Q: What does HSE06 give for orthorhombic Cs$_4$SnPbSb$_4$ (I222)?
A: The calculated band gap E$_g$ is 0.93 eV.

Task: estimate the HSE06 result for tetragonal Cs$_2$RbTlCl$_4$ (I4/mmm) (uniaxial [001] strain of +2%).
Answer: calculated band gap E$_g$ 4.98 eV